Calculated properties

At the self-consistent HSE06 on r2SCAN+rVV10 geometries level, a shorted capacitor of tetragonal (P4mm) BaTiO3 (001) between TiC(001) electrodes (17 cation planes thick, ending in BaO, rock-salt TiC strained to fit the film, abrupt single-domain model) (remark: not checked against measurements; the electrode is strained by up to 8.2%; carriers spilled into the film in r2SCAN+rVV10, so barriers and fields reflect a pinned band edge, not the interface; a hybrid is unreliable in the metal) shows an electric field in the film perpendicular to the interfaces (positive in the polarisation direction) of 2.1 MV/cm.

According to r2SCAN+rVV10, a short-circuited W(110)/ZrO2(001)/W(110) capacitor with a polar Pca2_1 film (8 cation planes thick, bcc W strained to fit the film, abrupt single-domain model, polarization counted from cubic fluorite, with 1/2 F added for each outermost cation at its top interface, polarized toward the top interface) (remark: not checked against measurements) has an electric field in the film perpendicular to the interfaces (positive in the polarisation direction) of 0.9 MV/cm.

At the r2SCAN+rVV10 level, a shorted capacitor of polar (Pca21) Hf0.5Zr0.5O2 (001) between RuAl(110) electrodes (8 cation planes thick, ordered alloy, CsCl-type RuAl strained to fit the film, abrupt single-domain model, polarization counted from cubic fluorite, with 1/2 O added for each outermost cation at its top interface, polarized away from the top interface) (remark: not checked against measurements) shows an electric field in the film perpendicular to the interfaces (positive in the polarisation direction) of 0.2 MV/cm.

According to RPBE on r2SCAN+rVV10 geometries, a short-circuited metal-insulator-metal stack (metal: Ta(110), insulator: wurtzite ZnO(0001)) (d = 8 cation planes, bcc Ta strained onto the film lattice, single-domain state) (remark: not checked against measurements; an electrode reconstructed; an interface reacted; a band edge is near the Fermi level in r2SCAN+rVV10, so carriers may spill into the film) has an electric field in the film perpendicular to the interfaces (positive in the polarisation direction) of 3.1 MV/cm.

According to RPBE on r2SCAN+rVV10 geometries, a shorted PbZr0.5Ti0.5O3-based FeCAP (P4mm phase, (001) orientation) with V(001) electrodes (16 cation planes thick, ending in (Zr,Ti)O2 below and PbO above, ordered alloy, bcc V strained to fit the film, single domain, polarized toward the top interface) (remark: not checked against measurements; the electrode is strained by up to 5.3%; a band edge is near the Fermi level in r2SCAN+rVV10, so carriers may spill into the film) has an electric field in the film perpendicular to the interfaces (positive in the polarisation direction) of 1.3 MV/cm.

At the RPBE on r2SCAN+rVV10 geometries level, a short-circuited Ir(111)/Hf0.5Zr0.5O2(001)/Ir(111) capacitor with a polar Pca2_1 film (8 cation layers, ordered cation arrangement, fcc iridium pseudomorphic to the film, single ferroelectric domain, abrupt junctions, P relative to centrosymmetric cubic fluorite) (remark: not checked against measurements; the electrode is strained by up to 6.7%) shows an electric field in the film perpendicular to the interfaces (positive in the polarisation direction) of 2.6 MV/cm.

According to PBEsol on r2SCAN+rVV10 geometries, a short-circuited metal-insulator-metal stack (metal: V(110), insulator: wurtzite Al0.75Sc0.25N(0001)) (8 layers of cations, ordered alloy, minority-cation zigzag chains, bcc V electrode at the film's in-plane lattice constant, monodomain) (remark: not checked against measurements; the electrode is strained by up to 5.3%; an interface reacted) has an electric field in the film perpendicular to the interfaces (positive in the polarisation direction) of 2.9 MV/cm.

At the LDA on r2SCAN+rVV10 geometries level, a P4mm KNbO3(001) slab between two SrO-terminated SrMoO3(001) electrodes held at the same potential (17 cation planes thick, ending in NbO2, cubic perovskite SrMoO3 strained to fit the film, started as one domain, polarity named as it started) (remark: not checked against measurements; the film split into two opposed domains, so its polarization and field are only means; sensitive to the k-mesh; carriers spilled into the film in r2SCAN+rVV10, so barriers and fields reflect a pinned band edge, not the interface; rough, as the potential in the film isn't linear) shows an electric field in the film perpendicular to the interfaces (positive in the polarisation direction) of 0.0 MV/cm.

According to RPBE on r2SCAN+rVV10 geometries, a wurtzite Al0.86B0.14N(0001) film sandwiched between Ti-terminated TiN(111) electrodes under short-circuit conditions (8 cation monolayers, zigzag-chain minority-cation order, rs-TiN epitaxially strained to the film, single-domain state) (remark: not checked against measurements; an interface reacted) has an electric field in the film perpendicular to the interfaces (positive in the polarisation direction) of 2.5 MV/cm.

At the RPBE on r2SCAN+rVV10 geometries level, a short-circuited W(110)/Hf0.5Zr0.5O2(001)/W(110) capacitor with a polar Pca2_1 film (8-cation-plane ordered alloy film, W (bcc) strained to match, abrupt contacts, down-polarized single-domain state, P vs. cubic fluorite, top contact with 1/6 added O per terminal cation) (remark: not checked against measurements) shows an electric field in the film perpendicular to the interfaces (positive in the polarisation direction) of 2.5 MV/cm.

According to LDA on r2SCAN+rVV10 geometries, the TiB2/o-HfO2/TiB2 stack in short circuit ((001)-oriented Pca2_1 film, B-terminated (0001) electrodes) (monodomain ferroelectric 8 cation layers thick, AlB2-phase TiB2 strained to be commensurate with it, sharp interfaces, zero of polarization at cubic fluorite) (remark: not checked against measurements) has an electric field in the film perpendicular to the interfaces (positive in the polarisation direction) of 4.5 MV/cm.

At the r2SCAN+rVV10 level, a short-circuited W(110)/HfO2(001)/W(110) capacitor with a polar Pca2_1 film (8 cation planes thick, bcc W strained to fit the film, abrupt single-domain model, polarization counted from cubic fluorite, with 1/2 N added for each outermost cation at its top interface, polarized away from the top interface) (remark: not checked against measurements) shows an electric field in the film perpendicular to the interfaces (positive in the polarisation direction) of 2.3 MV/cm.

At the PBEsol on r2SCAN+rVV10 geometries level, tetragonal BaTiO3 (001) (space group P4mm) grown on SrO-terminated SrRuO3(001) and capped by SrO-terminated SrVO3(001), in short circuit (17 cation planes thick, ending in TiO2, cubic perovskite SrRuO3 and cubic perovskite SrVO3 strained to fit the film, abrupt single-domain model, polarized away from the top interface, reached by spontaneous reversal from the opposite polarity) (remark: not checked against measurements; sensitive to spin; a band edge is near the Fermi level in r2SCAN+rVV10, so carriers may spill into the film) shows an electric field in the film perpendicular to the interfaces (positive in the polarisation direction) of -1.1 MV/cm.

At the TASK on r2SCAN+rVV10 geometries level, the HfN/o-HfO2/HfN stack in short circuit ((001)-oriented Pca2_1 film, N-terminated (111) electrodes) (thickness: 8 cation planes, electrodes: HfN (B1) strained to the film, model: abrupt single-domain, P reference: cubic fluorite) (remark: not checked against measurements; the electrode is strained by up to 5.8%; an electrode reconstructed) shows an electric field in the film perpendicular to the interfaces (positive in the polarisation direction) of 1.4 MV/cm.

According to r2SCAN+rVV10, a wurtzite ZnO(0001) film sandwiched between O-terminated IrO2(101) electrodes under short-circuit conditions (8 cation planes thick, rutile IrO2 strained to fit the film, abrupt single-domain model) (remark: not checked against measurements; sensitive to spin; a band edge is near the Fermi level in r2SCAN+rVV10, so carriers may spill into the film) has an electric field in the film perpendicular to the interfaces (positive in the polarisation direction) of -4.2 MV/cm.

At the RPBE on r2SCAN+rVV10 geometries level, a short-circuited metal-insulator-metal stack (metal: Pt(111), insulator: wurtzite Al0.67Sc0.33N(0001)) (8-cation-plane film, zigzag-chain ordered alloy, fcc Pt electrodes strained in-plane to match the film, sharp interfaces, single domain, Ru monolayer in place of the interfacial Pt plane of the top electrode, P directed away from the top interface) (remark: not checked against measurements; an electrode reconstructed) shows an electric field in the film perpendicular to the interfaces (positive in the polarisation direction) of 3.3 MV/cm.